Simulation summary

We ran r²SCAN on a (100) slab of monoclinic RhPt₈Pd₂ (C2/m) (13.6 Å film) and found that its nearest-neighbor distance averaged over all atoms is 2.707 Å, its z_max − z_min of the slab's atomic positions is 12.82 Å and its minimum nearest-neighbour distance is 2.675 Å. We ran PBEsol on trigonal Rh₂CoAl (P3m1) and found that its bulk modulus B_0 is 221 GPa. When a neutral missing Pt atom (v_Pt) (next to 6 Cu and 6 Pt) in trigonal Pt₇Cu₂ (P-31m) (27-atom cell, Pt-rich) is calculated with HSE06 (remark: doubtful: it includes the strain energy of another functional's geometry), the ΔE_f is 1.44 eV. We ran LDA on Sc2MnMoO6 (R3) (remark: doubtful) and found that its net spin moment is 0.30 μB/atom.